Task: estimate the MS1 result for Ta5Au (C2/m).
Answer: volume 17.5 Å³ per atom

Task: estimate the vdW-DF3-opt1 result for Hf2SnS6 (C2/m).
Answer: volume 22.4 Å³ per atom